{"formula": "YScNi4", "sg": "F-43m", "xc": "r2SCAN", "total magnetic moment per atom [μ_B/atom]": 0.00}